Simulation summary

Ca2 O6 Sn1 Ti1 (space group P4/mmm) by PBE (remark: doubtful) → mean electron effective mass 0.67 m_e
O6 Sr2 Ti1 Zr1 (space group Fm3̄m), -2% biaxial strain in the (111) plane by PBEsol → mean electron effective mass 0.55 m_e
Al2 Ga1 In1 O6 (space group R3) by RPBE → mean electron effective mass 0.29 m_e
ordered Mg₀.₃₇₅Zn₀.₆₂₅O (space group P3m1), +3% shear strain between [11-20] and [0001] by PW91 → mean electron effective mass 0.24 m_e
CaAl2SnO6 (space group R32), at 10 GPa by r2SCAN → mean electron effective mass 0.37 m_e
Hf2 La1 Na1 O6 (space group P4/mmm) by PBEsol (remark: doubtful) → mean electron effective mass 1.07 m_e
As2 Se1 Te2 (space group R3m) by PBE+D4 (remark: doubtful: the gap is so narrow that the bands may be inverted) → mean electron effective mass 0.06 m_e
Ge1 O6 Zr2 (space group C2), +1.5% uniaxial strain along [001] by PBE → mean electron effective mass 0.72 m_e